| crystal | space group | system | theory | result | expt. |
|---|---|---|---|---|---|
| tetragonal RuTiLa2O6 | P4/mmm | - | LDA | density of states within about 0.2 eV of the Fermi level 0.269 states/eV per atom | - |
| 2H-SiC | P63mc | - | HSE06@PBE | computed smallest direct gap 5.081 eV | SiC (cubic, F-43m): smallest direct gap = 6.0 eV (300 K) |
| TiO2-II | Pbcn | +1.5% biaxial strain in the (010) plane | PBE | longest distance from O to its first shell of neighbours 2.119 Å; strain normal to the (010) plane -1.465 % | - |
| CdSbInS4 | I-4 | - | PBE | hole mass (harmonic mean over directions) 0.658 m_e | - |
| orthorhombic VZr2HfN4 | Pmm2 | ε = +2.4% along [010], all other strain components zero | PBE | mean distance to the nearest neighbour 2.214 Å; shortest distance from Hf to its first shell of neighbours 2.186 Å; longest distance from Hf to its first shell of neighbours 2.312 Å | - |
| trigonal HfWTe4 | P3m1 | - | LDA | computed band gap 0.00 eV | - |
| ZrTaPtZn | P4mm | - | PBE | volume 17.6 Å³/atom | - |
| hexagonal Na2S | P6_3/mmc | under 8 GPa pressure | HSE06@PBE | computed band gap 3.36 eV | - |